DFT results

Formula  Symmetry  System  Functional  Result
In3AsSb2  C2/m  (100) surface, 9.1 Å film  DFT-HSE06  density of states N(E) averaged over approximately EF ± 0.2 eV 0.339 states/eV per atom
hexagonal Ag2 La1 Mg1  P6₃/mmc  -  DFT-PBEsol  density of states N(E) averaged over approximately EF ± 0.2 eV 0.850 states/eV per atom; Voigt–Reuss–Hill shear modulus 23.62 GPa; modulus of elasticity (Hill average) 63.16 GPa; elastic constant C11 93.80 GPa; elastic constant C12 51.30 GPa; elastic constant C13 47.91 GPa